Computed values

Measurements on CsYZnSe3 (Cmcm) find a density of 4.864 g/cm³ (orthorhombic, 153 K, calculated from lattice parameters, X-ray). When CsYZnSe3 in Cmcm, orthorhombic is calculated with r2SCAN+rVV10, the crystallographic density Dx is 4.90 g/cm³, the energy above the convex hull of competing phases is -27 meV/atom and the E_coh is 4.15 eV per atom.

We ran r2SCAN+rVV10 on TiSBr in Pmmn, orthorhombic and found that its crystallographic density Dx is 4.11 g/cm³ and its N(EF) is 0.38 per eV per atom.

When Fe7Ir8 in P-3m1, trigonal is calculated with r2SCAN meta-GGA, the crystallographic density Dx is 15.88 g/cm³, the energy above the convex hull of competing phases is 80 meV/atom, the E_coh is 6.09 eV per atom and the N(EF) is 0.44 per eV per atom.

When HeFe2F6 in Fm-3m, cubic is calculated with r2SCAN+U, the crystallographic density Dx is 3.32 g/cm³ and the energy above the convex hull of competing phases is 12 meV/atom.

We ran r2SCAN+rVV10 on SrSnCl4 in Pmc21, orthorhombic and found that its crystallographic density Dx is 3.79 g/cm³, its energy above the convex hull of competing phases is 12 meV/atom and its E_coh is 3.84 eV per atom.

We ran r2SCAN meta-GGA on MnTiN2 in P3m1, trigonal and found that its crystallographic density Dx is 5.11 g/cm³, its energy above the convex hull of competing phases is 40 meV/atom and its E_coh is 5.60 eV per atom.

In the lab, PbS (Fm-3m) shows a density of 7.5 g/cm³ (cubic) and a cohesive energy of 570 kJ/mol, or 2.95 eV per atom (heats of formation). When galena (PbS) in Fm-3m, cubic is calculated with r2SCAN meta-GGA, the crystallographic density Dx is 7.45 g/cm³ and the E_coh is 3.55 eV per atom.

We ran r2SCAN meta-GGA on V2SnC MAX phase and found that its crystallographic density Dx is 7.16 g/cm³, its energy above the convex hull of competing phases is 38 meV/atom, its E_coh is 5.44 eV per atom and its N(EF) is 0.57 per eV per atom.